Task: estimate the r²SCAN result for Sr2BeSi3 (space group P3m1).
Answer: theoretical density 3.33 g/cm^3, energy above the lowest-energy combination of other phases 79 meV/atom, cohesion energy 3.94 eV atom⁻¹ and total DOS at the Fermi energy 0.25 per eV per atom